Relaxed structures from a DFT study of a Ga vacancy near the interface of pseudomorphic Al0.5Ga0.5N on GaN(0001)

They can include metastable forms and reference structures, such as a clean host or a free molecule. Learned potentials proposed many of the starting structures, and made any amorphous part.

A periodic cell (Al80Ga239N320, charge +4, net moment 1 μB), relaxed in HSE06:
639
Lattice="12.7344 11.0283 0 -12.7344 11.0283 0 0 0 25.6158" pbc="T T T"
N -0.001 1.842 0.729
N -4.782 4.597 0.684
N -1.593 4.599 0.727
N 1.587 4.597 0.682
N 4.774 4.6 0.728
N -6.374 7.353 0.686
N -3.185 7.357 0.727
N -0.005 7.356 0.681
N 3.182 7.358 0.726
N 6.362 7.356 0.685
N -11.145 10.111 0.73
N -7.965 10.11 0.686
N -4.777 10.114 0.728
N -1.596 10.114 0.683
N 1.59 10.118 0.728
N 4.769 10.115 0.683
N 7.958 10.114 0.73
N 11.14 10.109 0.684
N -9.556 12.867 0.685
N -6.368 12.87 0.729
N -3.188 12.87 0.687
N 0 12.877 0.725
N 3.177 12.876 0.68
N 6.364 12.872 0.73
N 9.545 12.868 0.684
N -4.779 15.626 0.687
N -1.59 15.629 0.724
N 1.586 15.631 0.679
N 4.77 15.628 0.727
N -3.182 18.383 0.73
N -0.001 18.38 0.681
N 3.179 18.382 0.728
Ga -3.191 3.676 1.339
Ga 3.175 3.677 1.339
Ga -4.781 6.433 1.341
Ga 1.584 6.433 1.337
Ga -6.374 9.191 1.343
Ga -0.007 9.19 1.339
Ga 6.358 9.192 1.341
Ga -7.967 11.949 1.342
Ga -1.598 11.949 1.341
Ga 4.765 11.949 1.341
Ga 11.135 11.947 1.341
Ga -3.191 14.706 1.342
Ga 3.173 14.707 1.346
Ga -4.784 17.463 1.342
Ga -0.009 20.218 1.345
Ga 0.003 3.683 1.353
Ga -1.588 6.439 1.351
Ga 4.776 6.44 1.352
Ga -9.549 9.197 1.358
Ga -3.18 9.197 1.353
Ga 3.185 9.197 1.352
Ga 9.553 9.197 1.355
Ga -11.141 11.955 1.355
Ga -4.773 11.954 1.355
Ga 1.594 11.956 1.354
Ga 7.961 11.953 1.355
Ga -6.366 14.711 1.354
Ga 0.003 14.713 1.358
Ga 6.369 14.711 1.355
Ga -1.589 17.467 1.357
Ga 1.583 17.462 1.35
Ga 4.777 17.467 1.358
N -3.187 3.675 3.297
N 0.001 3.677 3.305
N 3.181 3.675 3.297
N -4.778 6.433 3.297
N -1.591 6.435 3.303
N 1.589 6.433 3.295
N 4.776 6.436 3.305
N -9.551 9.19 3.31
N -6.37 9.19 3.299
N -3.182 9.193 3.304
N -0.002 9.191 3.296
N 3.184 9.193 3.304
N 6.364 9.191 3.298
N 9.552 9.192 3.307
N -11.142 11.948 3.306
N -7.962 11.947 3.299
N 4.77 11.95 3.3
N 7.96 11.949 3.307
N 11.14 11.945 3.298
N -4.774 11.95 3.306
N -1.592 11.95 3.3
N 1.592 11.953 3.309
N -6.366 14.707 3.306
N -3.183 14.707 3.301
N 0.003 14.71 3.312
N 3.178 14.707 3.305
N 6.365 14.708 3.308
N -4.777 17.463 3.299
N -1.588 17.463 3.312
N 1.589 17.46 3.307
N 4.774 17.463 3.312
N -0.003 20.215 3.303
Ga -0.002 1.838 3.933
Ga -4.773 4.596 3.933
Ga -1.592 4.595 3.93
Ga 1.592 4.596 3.933
Ga 4.773 4.596 3.931
Ga -6.365 7.354 3.934
Ga -3.183 7.353 3.929
Ga 0.001 7.353 3.932
Ga 3.181 7.352 3.93
Ga 6.366 7.354 3.935
Ga -11.145 10.111 3.935
Ga -7.958 10.112 3.936
Ga -4.776 10.11 3.931
Ga -1.591 10.111 3.933
Ga 1.59 10.109 3.929
Ga 4.775 10.11 3.934
Ga 7.957 10.109 3.933
Ga 11.142 10.111 3.938
Ga -9.551 12.869 3.936
Ga -6.369 12.867 3.932
Ga -3.184 12.868 3.935
Ga -0.002 12.869 3.938
Ga 3.184 12.869 3.941
Ga 6.366 12.866 3.931
Ga 9.552 12.867 3.936
Ga -4.776 15.626 3.936
Ga -1.593 15.624 3.94
Ga 1.591 15.625 3.948
Ga 4.773 15.623 3.938
Ga -3.186 18.382 3.934
Ga 0 18.382 3.946
Ga 3.181 18.381 3.941
N 0 1.835 5.893
N -4.772 4.593 5.892
N -1.59 4.593 5.889
N 1.593 4.593 5.891
N 4.775 4.594 5.89
N -6.364 7.351 5.893
N -3.182 7.351 5.889
N 0.002 7.351 5.89
N 3.184 7.351 5.889
N 6.369 7.351 5.894
N -11.143 10.108 5.895
N -7.958 10.109 5.894
N -4.774 10.109 5.89
N -1.59 10.109 5.892
N 1.593 10.108 5.89
N 4.777 10.107 5.892
N 7.962 10.106 5.894
N 11.144 10.107 5.897
N -9.551 12.865 5.894
N -6.367 12.866 5.891
N -3.183 12.866 5.894
N 0 12.871 5.904
N 3.185 12.869 5.905
N 6.37 12.863 5.891
N 9.554 12.863 5.894
N -4.774 15.624 5.895
N -1.588 15.621 5.907
N 1.593 15.623 5.916
N 4.773 15.619 5.904
N -3.182 18.379 5.896
N 0.005 18.377 5.91
N 3.18 18.378 5.907
Ga -3.178 3.673 6.519
Ga 0.002 3.674 6.52
Ga 3.184 3.675 6.52
Ga -4.77 6.431 6.517
Ga -1.589 6.43 6.517
Ga 1.593 6.431 6.518
Ga 4.775 6.431 6.519
Ga -9.551 9.196 6.521
Ga -6.365 9.191 6.518
Ga -3.183 9.188 6.517
Ga 0.001 9.186 6.517
Ga 3.185 9.186 6.517
Ga 6.37 9.187 6.52
Ga 9.552 9.189 6.526
Ga -11.142 11.948 6.524
Ga -7.959 11.949 6.52
Ga -4.777 11.946 6.519
Ga -1.595 11.943 6.518
Ga 1.592 11.94 6.517
Ga 4.782 11.942 6.517
Ga 7.963 11.944 6.52
Ga 11.145 11.946 6.524
Ga -6.369 14.704 6.519
Ga -3.187 14.702 6.521
Ga 0.001 14.704 6.538
Ga 3.184 14.703 6.535
Ga 6.375 14.699 6.516
Ga -4.775 17.461 6.523
Ga -1.595 17.462 6.524
Ga 1.593 17.459 6.539
Ga 4.782 17.462 6.518
Ga 0.001 20.222 6.524
N -3.176 3.669 8.48
N 0.003 3.67 8.483
N 3.185 3.672 8.48
N -4.769 6.428 8.478
N -1.588 6.427 8.48
N 1.595 6.428 8.478
N 4.777 6.429 8.482
N -9.55 9.194 8.488
N -6.364 9.189 8.479
N -3.183 9.185 8.48
N 0.002 9.185 8.479
N 3.187 9.185 8.482
N 6.373 9.185 8.482
N 9.557 9.186 8.494
N -11.141 11.942 8.489
N -7.957 11.947 8.481
N -4.775 11.945 8.483
N -1.594 11.942 8.481
N 1.593 11.938 8.484
N 4.784 11.94 8.479
N 7.965 11.941 8.486
N 11.148 11.94 8.488
N -6.367 14.702 8.482
N -3.184 14.701 8.485
N 0.007 14.706 8.531
N 3.181 14.704 8.524
N 6.378 14.696 8.48
N -4.771 17.46 8.487
N -1.593 17.461 8.492
N 1.595 17.451 8.53
N 4.785 17.461 8.484
N 0.003 20.218 8.489
Ga 0.002 1.835 9.114
Ga -4.76 4.591 9.101
Ga -1.586 4.59 9.107
Ga 1.595 4.592 9.106
Ga 4.772 4.591 9.107
Ga -3.177 7.346 9.105
Ga 0.005 7.345 9.104
Ga 3.184 7.344 9.107
Ga 6.368 7.348 9.106
Ga -6.35 7.355 9.1
Ga -11.144 10.11 9.118
Ga -7.95 10.114 9.103
Ga -4.772 10.107 9.105
Ga -1.59 10.099 9.102
Ga 1.593 10.094 9.105
Ga 4.781 10.098 9.103
Ga 7.961 10.103 9.111
Ga 11.147 10.108 9.118
Ga -0.003 12.842 9.098
Ga 3.191 12.841 9.091
Ga -9.549 12.866 9.108
Ga -6.368 12.865 9.107
Ga -3.185 12.861 9.104
Ga 6.376 12.857 9.105
Ga 9.558 12.862 9.108
Ga -4.78 15.622 9.105
Ga -1.609 15.628 9.107
Ga 1.596 15.619 9.135
Ga 4.8 15.624 9.091
Ga -3.187 18.379 9.119
Ga -0.011 18.39 9.103
Ga 3.204 18.39 9.097
N 0.001 1.829 11.081
N -4.754 4.59 11.065
N -1.585 4.587 11.072
N 1.596 4.59 11.068
N 4.77 4.589 11.072
N -3.176 7.344 11.07
N 0.007 7.346 11.066
N 3.183 7.344 11.072
N 6.372 7.346 11.07
N -6.348 7.353 11.065
N -11.149 10.098 11.094
N -7.945 10.115 11.068
N -4.772 10.105 11.072
N -1.588 10.097 11.066
N 1.592 10.098 11.073
N 4.784 10.095 11.068
N 7.962 10.099 11.079
N 11.153 10.101 11.091
N -0.006 12.835 11.071
N 3.197 12.831 11.06
N -9.549 12.861 11.072
N -6.367 12.864 11.073
N -3.181 12.863 11.071
N 6.373 12.855 11.075
N 9.561 12.858 11.073
N -4.781 15.622 11.07
N -1.617 15.629 11.084
N 4.812 15.622 11.062
N -3.179 18.372 11.095
N -0.011 18.39 11.077
N 3.213 18.395 11.069
N 1.602 15.619 11.275
Ga -0.084 14.648 11.643
Ga 3.284 14.642 11.633
Ga 1.603 17.559 11.642
Ga -3.167 3.666 11.703
Ga 0.008 3.672 11.695
Ga 3.18 3.671 11.704
Ga -4.76 6.426 11.697
Ga -1.581 6.426 11.69
Ga 1.593 6.423 11.703
Ga 4.776 6.427 11.692
Ga -9.532 9.216 11.689
Ga -6.359 9.19 11.7
Ga -3.18 9.18 11.688
Ga 0 9.175 11.7
Ga 3.189 9.177 11.691
Ga 6.372 9.177 11.703
Ga 9.554 9.189 11.703
Ga -11.139 11.949 11.7
Ga -4.779 11.942 11.69
Ga -1.61 11.919 11.7
Ga 1.597 11.924 11.688
Ga 4.796 11.917 11.699
Ga 7.973 11.938 11.693
Ga 11.147 11.941 11.714
Ga -7.958 11.952 11.703
Ga -6.375 14.703 11.691
Ga -3.214 14.693 11.702
Ga 6.409 14.692 11.684
Ga -4.782 17.455 11.705
Ga -1.592 17.466 11.717
Ga 4.808 17.464 11.675
Ga -0.004 20.219 11.736
Al 1.613 15.612 13.534
N -3.151 9.201 13.649
N 4.829 17.468 13.64
N -3.199 3.644 13.676
N 0.036 3.682 13.655
N 3.152 3.652 13.677
N -4.791 6.406 13.672
N -1.553 6.443 13.65
N 1.565 6.409 13.675
N 4.806 6.447 13.652
N -9.51 9.209 13.652
N -6.392 9.168 13.677
N -0.026 9.168 13.675
N 3.215 9.204 13.652
N 6.343 9.167 13.678
N 9.59 9.198 13.667
N -11.111 11.95 13.664
N -7.987 11.93 13.677
N -1.624 11.923 13.678
N 4.752 11.922 13.678
N 11.124 11.905 13.691
N -4.748 11.96 13.652
N 1.624 11.963 13.655
N 7.998 11.954 13.656
N -6.343 14.72 13.651
N -3.222 14.681 13.681
N 0.012 14.707 13.658
N 3.194 14.668 13.659
N 6.417 14.711 13.65
N -4.801 17.441 13.681
N -1.533 17.472 13.708
N 1.597 17.453 13.673
N -0.013 20.144 13.748
Al -4.749 4.587 14.242
Al -6.338 7.351 14.24
Al -7.945 10.116 14.247
Al -1.591 10.091 14.243
Al 4.777 10.093 14.244
Ga -0.001 12.842 14.242
Al 3.19 12.846 14.225
Al -3.194 12.854 14.245
Al -4.795 15.622 14.246
Ga 4.813 15.623 14.223
Ga 3.221 18.383 14.219
Ga 0.006 1.835 14.271
Ga -1.578 4.59 14.265
Al 1.592 4.59 14.254
Ga 4.769 4.594 14.265
Ga -3.165 7.346 14.258
Al 0.006 7.342 14.251
Ga 3.184 7.345 14.264
Al 6.361 7.347 14.25
Ga -11.129 10.107 14.272
Ga -4.766 10.106 14.261
Ga 1.596 10.093 14.262
Ga 7.963 10.103 14.268
Al 11.149 10.088 14.271
Al -9.551 12.865 14.254
Ga -6.366 12.869 14.261
Ga 6.384 12.854 14.255
Al 9.562 12.853 14.254
Ga -1.614 15.612 14.251
Al 0.048 18.32 14.293
Ga -3.19 18.382 14.265
N -4.777 4.574 16.145
N -6.357 7.332 16.147
N -1.625 10.069 16.145
N 4.741 10.078 16.147
N 3.144 12.845 16.137
N -4.842 15.613 16.148
N 0.028 1.848 16.235
N -1.554 4.608 16.227
N 1.556 4.574 16.153
N 4.789 4.615 16.227
N -0.027 7.332 16.15
N 6.323 7.335 16.15
N -3.137 7.364 16.222
N 3.206 7.371 16.226
N -11.113 10.119 16.246
N -7.968 10.113 16.153
N -4.74 10.122 16.227
N 1.618 10.133 16.226
N 7.988 10.12 16.232
N 11.129 10.051 16.174
N -9.585 12.847 16.156
N -3.225 12.837 16.152
N 9.525 12.834 16.155
N -6.336 12.892 16.226
N 0.013 12.866 16.214
N 6.398 12.878 16.226
N -1.633 15.627 16.227
N 4.849 15.642 16.207
N -3.166 18.397 16.231
N 3.467 18.537 16.15
N 0.073 18.22 16.352
Ga -3.163 3.661 16.797
Al 0.009 3.679 16.795
Ga 3.165 3.677 16.799
Ga -4.739 6.421 16.79
Al -1.572 6.43 16.791
Ga 1.582 6.423 16.798
Al 4.765 6.436 16.793
Ga -6.36 9.191 16.791
Al -3.18 9.177 16.791
Ga -0.005 9.17 16.797
Al 3.181 9.184 16.792
Ga 6.359 9.175 16.8
Al 9.546 9.194 16.808
Al -9.522 9.277 16.798
Al -4.789 11.939 16.793
Ga -1.653 11.874 16.797
Al 1.585 11.934 16.8
Ga 4.809 11.885 16.797
Al 7.976 11.941 16.795
Ga 11.138 11.942 16.803
Al -11.138 11.97 16.8
Ga -7.963 11.973 16.794
Al -6.394 14.712 16.794
Ga -3.304 14.669 16.804
Al 6.455 14.692 16.787
Al -1.715 17.412 16.846
Ga -4.824 17.458 16.802
Al 4.874 17.452 16.793
Al -0.375 14.505 16.905
Ga 3.52 14.515 16.882
Ga 0.01 20.268 16.864
N 0.92 17.313 16.998
N 1.068 17.364 18.253
N 0.031 3.698 18.689
N -4.787 6.409 18.749
N -1.554 6.452 18.686
N 4.793 6.457 18.687
N -3.154 9.207 18.685
N 3.21 9.216 18.685
N 9.568 9.219 18.699
N -9.516 9.252 18.687
N 4.73 11.942 18.747
N -11.112 11.971 18.694
N -4.752 11.966 18.686
N 1.613 11.973 18.684
N 7.983 11.975 18.688
N -6.348 14.731 18.686
N -0.026 14.692 18.677
N 3.138 14.71 18.713
N 6.392 14.733 18.679
N -1.664 17.476 18.708
N 4.84 17.478 18.679
N -3.218 3.66 18.755
N 3.143 3.664 18.758
N 1.555 6.418 18.756
N -6.405 9.174 18.756
N -0.037 9.175 18.755
N 6.322 9.18 18.757
N -1.64 11.922 18.75
N 11.1 11.944 18.759
N -7.992 11.955 18.753
N -3.245 14.68 18.756
N -4.846 17.445 18.757
N -0.056 20.252 18.787
Al 1.531 15.548 19.243
Ga 0 1.857 19.34
Al -4.768 4.592 19.336
Ga -1.582 4.603 19.336
Al 1.58 4.598 19.334
Ga 4.767 4.608 19.337
Al -0.006 7.347 19.333
Al -6.296 7.364 19.337
Ga -3.154 7.356 19.337
Ga 3.18 7.357 19.335
Al 6.328 7.356 19.337
Ga -4.758 10.12 19.337
Al -1.605 10.091 19.337
Ga 1.594 10.097 19.337
Al 4.757 10.103 19.336
Ga 7.944 10.127 19.341
Al -7.926 10.172 19.339
Al 3.161 12.829 19.348
Al -9.563 12.882 19.338
Ga -6.36 12.89 19.339
Al -3.211 12.854 19.341
Ga 6.376 12.871 19.339
Al 9.536 12.875 19.336
Al -4.817 15.627 19.343
Al -0.199 18.474 19.32
Al 11.093 10.149 19.353
Ga -11.149 10.154 19.371
Ga -0.013 12.81 19.365
Ga -1.664 15.635 19.378
Ga 4.816 15.639 19.369
Ga -3.266 18.41 19.362
Ga 3.526 18.593 19.43
N 1.541 15.642 21.114
N -4.82 4.579 21.22
N 1.55 4.58 21.223
N -6.408 7.335 21.215
N -0.04 7.339 21.221
N 6.32 7.341 21.224
N -7.999 10.093 21.218
N -1.632 10.096 21.222
N 4.729 10.103 21.22
N 11.094 10.096 21.232
N -9.592 12.85 21.224
N -3.225 12.85 21.223
N 3.134 12.866 21.215
N 9.506 12.852 21.223
N -4.82 15.61 21.226
N -0.044 18.362 21.172
N 0.023 1.86 21.294
N -1.568 4.617 21.291
N 4.798 4.619 21.292
N -3.157 7.374 21.29
N 3.206 7.379 21.291
N -11.119 10.134 21.305
N -4.75 10.13 21.29
N 1.615 10.138 21.288
N 7.977 10.135 21.294
N -6.341 12.89 21.293
N 0.024 12.893 21.293
N 6.387 12.892 21.288
N -1.578 15.646 21.298
N 4.796 15.648 21.291
N -3.171 18.408 21.302
N 3.213 18.408 21.272
Ga 1.558 17.466 21.847
Ga -3.195 3.675 21.872
Al 0 3.688 21.871
Ga 3.165 3.68 21.872
Ga -4.778 6.428 21.876
Al -1.587 6.44 21.871
Ga 1.576 6.432 21.869
Al 4.769 6.443 21.872
Al -9.552 9.235 21.897
Ga -6.376 9.194 21.877
Al -3.181 9.196 21.873
Ga -0.016 9.186 21.872
Al 3.181 9.198 21.871
Ga 6.345 9.192 21.874
Al 9.538 9.206 21.883
Ga -1.617 11.94 21.881
Ga 4.76 11.947 21.875
Al -11.145 11.971 21.88
Ga -7.974 11.959 21.877
Al -4.779 11.954 21.875
Al 1.59 11.951 21.878
Al 7.958 11.957 21.874
Ga 11.123 11.956 21.879
Al -6.375 14.715 21.875
Ga -3.219 14.695 21.885
Al -0.007 14.718 21.855
Ga 3.157 14.712 21.858
Al 6.377 14.706 21.879
Ga -4.808 17.461 21.883
Al -1.61 17.472 21.874
Al 4.802 17.459 21.896
Ga -0.025 20.231 21.875
N 0.039 14.739 23.738
N -3.224 3.662 23.822
N 0.03 3.701 23.76
N 3.145 3.66 23.823
N -4.815 6.419 23.822
N 1.553 6.419 23.821
N -1.561 6.458 23.759
N 4.805 6.459 23.761
N -9.519 9.213 23.766
N -6.406 9.174 23.822
N -3.152 9.216 23.76
N -0.038 9.178 23.821
N 3.212 9.219 23.759
N 6.325 9.178 23.823
N 9.578 9.217 23.766
N -7.997 11.93 23.823
N -1.628 11.937 23.825
N 4.732 11.939 23.82
N 11.103 11.932 23.826
N -11.112 11.971 23.765
N -4.744 11.972 23.762
N 1.622 11.977 23.759
N 7.986 11.975 23.761
N -6.336 14.729 23.762
N -3.221 14.691 23.827
N 3.135 14.7 23.8
N 6.393 14.732 23.761
N -4.816 17.447 23.828
N 1.554 17.45 23.787
N -1.558 17.491 23.753
N 4.804 17.489 23.763
N -0.039 20.199 23.816
Ga -0.001 1.849 24.401
Al -4.782 4.598 24.408
Ga -1.59 4.603 24.397
Al 1.583 4.598 24.404
Ga 4.775 4.604 24.398
Al -6.37 7.357 24.412
Ga -3.178 7.361 24.398
Al -0.007 7.354 24.404
Ga 3.183 7.361 24.396
Al 6.354 7.357 24.408
Ga -11.146 10.121 24.405
Al -7.962 10.114 24.413
Ga -4.77 10.118 24.4
Al -1.598 10.111 24.407
Ga 1.593 10.117 24.399
Al 4.763 10.113 24.406
Ga 7.955 10.119 24.401
Al 11.13 10.113 24.408
Al -9.559 12.871 24.408
Ga -6.365 12.876 24.401
Al -3.193 12.868 24.411
Ga 0.003 12.879 24.396
Al 3.172 12.872 24.403
Ga 6.367 12.874 24.402
Al 9.541 12.87 24.407
Al -4.787 15.626 24.412
Ga -1.59 15.634 24.396
Al 1.581 15.631 24.405
Ga 4.775 15.628 24.402
Ga -3.187 18.391 24.401
Al -0.01 18.384 24.406
Ga 3.183 18.389 24.405
